Q: What does vdW-DF-cx give for a two-dimensional structure of monoclinic Hf2ZrSe6 (C2/m) (layer count 1)?
A: The valence band maximum below the vacuum level is 5.58 eV.

Task: estimate the SevenNet-l3i5 (machine-learned potential) result for the (100) surface plane of orthorhombic TaNbN2 (Imm2) (thickness t = 4.4 Å).
Answer: surface energy σ 2.81 J m⁻²

Task: estimate the PBE+D3(BJ) result for a sheet of HfVSe4 (C2/m) (2 layers).
Answer: cleavage energy Ecl 0.51 J m⁻²

Q: What does r2SCAN give for monoclinic Mg5CdSe4S2 (Cm)?
A: The volume per atom is 25.4 Å3/atom.

Q: What does PBE+D3(BJ) give for a boron-on-carbon substitution in lithium-intercalated graphite (LiC6) (dopant: B, 2.78%)?
A: The DOS near EF (about ±0.4 eV) is 0.154 states/eV per atom.

Task: estimate the LDA result for monoclinic HfZrSe2Te2 (Pm) (remark: doubtful: the k-mesh, or the interpolation on it, may be too coarse).
Answer: DOS near EF (about ±0.2 eV) 0.216 states/eV per atom

Q: What does PET-OMat-S (machine-learned potential) give for a neutral S-on-Sn antisite in TiSnS3Se (P3m1) (24-atom cell, from the pure elements) (remark: doubtful: it includes the strain energy of another functional's geometry)?
A: The formation energy is 2.56 eV.

Task: estimate the PBEsol result for a neutral Ag-on-Ca antisite in CaAg (Cmcm) (24-atom cell, Ag-rich).
Answer: formation energy 0.62 eV

Task: estimate the PET-OMat-S (machine-learned potential) result for orthorhombic PtPdSn8 (C222).
Answer: bulk modulus 50 GPa

Task: estimate the LDA result for monoclinic HfPtSSe3 (Pm).
Answer: volume per atom 20.8 Å3/atom

Q: What does PBEsol give for the (11-20) surface plane of rhombohedral GaAlN2 (R3m) (thickness t = 9.4 Å)?
A: The nearest-neighbor distance averaged over all atoms is 1.863 Å, the distance between the top and bottom atomic planes of the slab is 7.984 Å and the shortest interatomic distance is 1.794 Å.

Task: estimate the PBEsol result for a sheet of Y3BiO4Cl4.
Answer: computed energy band gap 3.67 eV

Q: What does MACE-MPA-0 (machine-learned potential) give for Ga2AlPAs2 (C2)?
A: The ΔEf is -0.43 eV atom⁻¹.

Task: estimate the PBEsol result for the (11-20) surface of ScInN2 (P3m1) (5.3 Å film).
Answer: nearest-neighbor distance averaged over all atoms 2.046 Å, distance between the top and bottom atomic planes of the slab 3.584 Å and shortest interatomic distance 1.998 Å

Q: What does PBE give for the (010) surface plane of CdSb-type ZnSb (thickness t = 7.7 Å) (remark: doubtful: it includes the strain energy of another functional's geometry)?
A: The surface energy σ is 0.33 J m⁻².

Measurements on CdSe (α, P63mc) find a formation enthalpy of -143.1 kJ/mol (298 K).
Task: estimate the LAK result for zinc blende CdSe (F-43m) (remark: doubtful: it includes the strain energy of another functional's geometry).
Answer: ΔEf -0.83 eV atom⁻¹

Q: What does PBEsol give for OsRhAl2 (Fm-3m)?
A: The volume per atom is 13.2 Å3/atom.

Task: estimate the PBE0@PBE result for the (010) surface plane of monoclinic Al2Se3 (Cc) (thickness t = 13.4 Å).
Answer: electron affinity 3.46 eV

Task: estimate the PBEsol result for rhombohedral LiScTeSe (R3m).
Answer: computed energy band gap 0.92 eV

Task: estimate the EAM (force field) result for the (100) surface of D022 ZrAl3 (I4/mmm) (5.9 Å film).
Answer: surface energy σ 1.03 J m⁻²

Q: What does PBEsol give for orthorhombic SnSi3 (Cmcm)?
A: The volume per atom is 23.7 Å3/atom.

Q: What does PBEsol give for triclinic HfGeSi4N8 (P1)?
A: The volume per atom is 10.6 Å3/atom.

Q: What does optB86b-vdW give for the (100) surface of SrPd2As2 (P4/nmm) (4.5 Å film)?
A: The electron work function is 4.11 eV.

Task: estimate the rSCAN result for the (110) surface of Cu (Fm-3m) (7.6 Å film) (remark: doubtful).
Answer: DOS near EF (about ±0.2 eV) 0.366 states/eV per atom